At the r2SCAN meta-GGA level, As substituting for N (AsN) (site 8 of 8) in monoclinic InGaN₂ [#8] (substituted fraction x = 1/16) shows a unit-cell parameter a of 22.93 Å, a lattice constant b of 3.407 Å, a lattice parameter c of 5.928 Å, an average distance from the dopant site to its 4 nearest neighbors of 2.333 Å and a volume change per atom of 4.579 %.
At the r2SCAN+D3(BJ) level, an atomically thin sheet of trigonal PtSSe [#164] (4 monolayers) shows a conduction band minimum below the vacuum level of 4.3 eV.
At the PET-OMAD-S (machine-learned potential) level, a (112̄0)-oriented rhombohedral dizirconium carbide surface [#166] (8.3 Å thick film) shows a specific surface energy of 2.3 J m-2.
At the HSE06 hybrid DFT level, a (001)-oriented orthorhombic BaAg₂GeS₄ surface [#23] (8.0 Å thick film) shows a conduction band minimum below the vacuum level of 3.2 eV.
At the PET-OMat-S (machine-learned potential) level, triclinic Li₄Al₂Ga₂Te₅Se₃ [#1] shows a VRH shear modulus G of 15.13 GPa, an E_Hill of 38.81 GPa, a maximum zone-centre vibrational frequency of the computational cell of 345.0 cm⁻¹, an E_mix (ref. Li₂AlGaTe₄ and Li₂AlGaSe₄, both Pc) of 5.821 meV/atom, a ν_VRH of 0.282 and a polycrystalline longitudinal sound velocity of 3.501 km/s.
At the GGA-PBEsol level, a neutral La vacancy (VLa) in trigonal La₃CoAl₃Sn₂ [#157] (27-atom host supercell, chemical potentials taken from the elemental phases) shows an energy of formation of 3.4 eV.
According to r2SCAN meta-GGA, a (010)-oriented monoclinic Mg₃Zn₃S₅Se surface [#8] (11.8 Å thick film) has a specific surface energy of 0.6 J m-2.
At the DFT-LDA level, orthorhombic Cd₃Zn₂S₂Te₃ [#44] shows a directionally averaged hole effective mass (harmonic mean) of 0.154 m₀.
According to r2SCAN meta-GGA, As substituting for Se (AsSe) in hexagonal yttrium fluoroselenide [#194] (substituted fraction x = 1/8) has a unit-cell parameter a of 3.965 Å, a lattice parameter c of 8.111 Å, an average distance from the dopant site to its 12 nearest neighbors of 3.077 Å and a volume change per atom of 0.589 %.
At the HSE12s level, Ba4AsSe2 [Cmcm] shows an electronic DOS in a window of about ±0.4 eV centered on the Fermi energy of 0.531 states/eV per atom.
At the GGA-PBEsol level, tetragonal Fe₅GaGe₂ [#139] shows a unit-cell parameter a of 5.657 Å and a lattice parameter c of 5.677 Å.
At the GGA-PBEsol level, a (112̄0)-oriented hexagonal V₂RhC surface [#194] (7.1 Å thick film) shows a specific surface energy of 3.2 J m-2.
At the r2SCAN+SOC level, a (001)-oriented orthorhombic Nb₆Mo₅Cu surface [#71] (13.5 Å thick film) (remark: doubtful: it includes the strain energy of another functional's geometry) shows a specific surface energy of 2.8 J m-2.
According to SevenNet-0 (machine-learned potential), a (001)-oriented monoclinic ScBiO₃ surface [#14] (11.3 Å thick film) has a specific surface energy of 0.4 J m-2.
According to PET-OMAD-S (machine-learned potential), Ge substituting for As in Ga3AlP2As2 [Amm2] (1 in 8) has a substitutional energy of 1.3 eV.
According to r2SCAN meta-GGA, a neutral interstitial H atom (Hᵢ) in rhombohedral Nb₃C₂ [#167] (supercell size: 40 atoms) has a max. displacement of host atoms of 0.035 Å.
According to r2SCAN meta-GGA, a (100)-oriented tetragonal CaIrFeGe₂ surface [#119] (8.1 Å thick film) has an electronic DOS in a window of about ±0.2 eV centered on the Fermi energy of 0.398 states/eV per atom, a spin polarization near the Fermi level of 14.46 % and a maximum spin magnetic moment on a single atom of 2.664 μ_B.
According to OFR2, orthorhombic CoPd₂ [#71] has an electronic DOS in a window of about ±0.2 eV centered on the Fermi energy of 0.827 states/eV per atom, a mean Fermi speed of 3.616 10⁵ m/s, a spin polarization near the Fermi level of -68.15 % and a maximum spin magnetic moment on a single atom of 2.068 μ_B.
At the r2SCAN meta-GGA level, Li substituting for Zn (LiZn) in tetragonal YHfZn₂ [#123] (substituted fraction x = 1/16) shows a substitutional energy of 1.0 eV.
According to r2SCAN meta-GGA, a neutral Mg vacancy in MgTi2C [R-3m] (28-atom cell, from the pure elements) has an energy of formation of 1.6 eV.
At the HISS level, the (11-20) surface of BaThSb2 [R-3m] (4.6 Å film) shows a theoretical direct band gap of 1.824 eV.
According to r2SCAN+rVV10, Zn substituting for In (ZnIn) in tetragonal In₂GaP₂Sb [#119] (substituted fraction x = 1/10) (remark: doubtful: it includes the strain energy of another functional's geometry) has a substitutional energy of 0.1 eV.
According to SOGGA11, S substituting for C (S_C) (next to 6 V) in trigonal NbVC [#156] (substituted fraction x = 1/12) has an electronic DOS in a window of about ±0.4 eV centered on the Fermi energy of 0.623 states/eV per atom.
According to HISS, a (010)-oriented monoclinic AgGaSTe surface [#9] (8.4 Å thick film) has a theoretical band gap of 2.6 eV.
According to sX-LDA, the (11-20) surface of SrPb2Te3 [P-3m1] (4.6 Å film) has a conduction band minimum below the vacuum level of 2.9 eV.
At the PET-OMat-S (machine-learned potential) level, tetragonal NbFeNi₂ [#139] shows an E_f of -0.2 eV/atom.
At the GGA-PBEsol level, a (001)-oriented alpha-cesium perrhenate surface (7.3 Å thick film) shows a specific surface energy of 0.1 J m-2.
At the r2SCAN meta-GGA level, a neutral Au interstitial in AuInBi [P3m1] (36-atom cell) shows a max. displacement of host atoms of 0.357 Å.
According to vdW-DF-cx, Fe substituting for Pt (Fe_Pt) (site 1 of 2) in trigonal VPt₃S₈ [#164] (substituted fraction x = 1/9) has an electronic DOS in a window of about ±0.4 eV centered on the Fermi energy of 0.394 states/eV per atom, a spin polarization near the Fermi level of 23.74 %, a net spin magnetization integrated over the cell of 5.036 μ_B and a maximum spin magnetic moment on a single atom of 1.432 μ_B.
At the GGA-PBEsol level, orthorhombic LiCu₆Al [#38] shows an atomic volume of 12 A^3/atom.
At the rev-vdW-DF2 level, an atomically thin sheet of monoclinic NbSe₂I₂ [#12] (1L) shows an energy of cleavage of 0.2 J m-2.
According to optPBE-vdW, Nb substituting for Ti (NbTi) in monoclinic titanium diselenide [#12] (substituted fraction x = 1/12) has an electronic DOS in a window of about ±0.4 eV centered on the Fermi energy of 0.399 states/eV per atom.